First-principles data

Within r²SCAN+rVV10, the tetragonal NbP(101)/hexagonal YCuO2(10-10) interface is found to have a shortest interatomic distance across the interface of 1.74 angstrom and an interface dipole potential step ΔV of 0.896 eV.
Within r²SCAN+rVV10 with HSE06 band edges, R3m InSe(0001) on Pa-3 MgTe2(110) is found to have a valence band discontinuity ΔE_v (positive if higher in the film) of -0.353 eV and a conduction band discontinuity ΔE_c (positive if higher in the film) of -0.972 eV.
Within r²SCAN+rVV10, the cubic LaAlO3(110)/cubic InP(110) interface is found to have an interfacial work of separation of 0.551 J m-2, a shortest interatomic distance across the interface of 2.15 angstrom and an interface dipole potential step ΔV of -0.212 eV.
Within r²SCAN+rVV10 with HSE06 band edges, the tetragonal Ba2ZnN2(001)/orthorhombic SrZrO3(010) interface is found to have a valence band discontinuity ΔE_v (positive if higher in the film) of 1.99 eV and a conduction band discontinuity ΔE_c (positive if higher in the film) of -2.13 eV.